DFT results

monoclinic CuAu$_2$FrSe$_2$ [C2/m, #12], -1% uniaxial strain along [010] by GGA-PBEsol -> static dielectric constant 8.8
pyrite-type SiN$_2$, +1.5% uniaxial strain along [110] by r2SCAN+D3(BJ) -> static dielectric constant 10.7
monoclinic SnSi$_2$O$_6$ [C2, #5] by r²SCAN -> static dielectric constant 5.5
orthorhombic dibarium stannate [Fddd, #70] by r²SCAN -> static dielectric constant 10.5
monoclinic Cs$_2$SiGeH$_6$ [Pm, #6] by r²SCAN -> static dielectric constant 6.1
monoclinic Ga$_3$InP$_4$ [Pm, #6] by GGA-PBEsol (remark: doubtful) -> static dielectric constant 12.8
triclinic KHBrI [P1, #1] by r²SCAN -> static dielectric constant 5.7
tetragonal Cu$_2$CaSiS$_4$ [I-42m, #121], on the lattice of SrCu2SiS4 by GGA-PBEsol -> static dielectric constant 14.1
trigonal Ca$_2$BaP$_2$ [P-3m1, #164] by GGA-PBEsol -> static dielectric constant 16.1
cubic IrHfLiGe [F-43m, #216] by GGA-PBEsol -> static dielectric constant 26.9
trigonal TlCdCsCl$_6$ [P312, #149], -0.75% biaxial strain in the (0001) plane by GGA-PBEsol -> static dielectric constant 7.3
LN-type zinc tin trioxide, +0.75% uniaxial strain along [0001] by r²SCAN -> static dielectric constant 15.9
K2TlInO4 [P2/m] by r²SCAN -> static dielectric constant 11.2
monoclinic BiYNa$_2$Te$_4$ [P2/m, #10] by GGA-PBEsol -> static dielectric constant 23.4
tetragonal barium dioxide, +4.5% shear strain between [001] and [110] by GGA-PBEsol -> static dielectric constant 15.9 [experiment: unstrained BaO2 (I4/mmm): static permittivity 10.7 (298 K, at 2 MHz)]
orthorhombic PbMg$_3$K$_2$P$_4$ [C222, #21] by GGA-PBEsol (remark: doubtful) -> static dielectric constant 18.9